## MgOF [C2/m, monoclinic]
HSE06 results
computed bandgap energy: 5.9 eV

## ScBiS$_{3}$ [P2$_{1}$/m, monoclinic]
HSE06 results
computed bandgap energy: 2.3 eV